First-principles data

HSE06 on r²SCAN geometries predicts that an O atom (bonded to 1 In, 2 Ga and 1 Zn; to 1 In, 1 Ga and 1 Zn without the defect; 3.24 Å from the defect) at an O vacancy holding two H (charge 0; as two H on metals; the missing O was bonded to 2 In and 1 Ga; nearest metals Ga at 1.9 Å, In at 2.3 Å, In at 2.3 Å, In at 3.5 Å and Zn at 4.0 Å) in InGaZnO4 in a low-density amorphous state at 4.75 g/cm³ (remark: such values missed their lab check; a learned potential made the glass) has a quadrupole coupling C_Q of ¹⁷O of -3.66 MHz.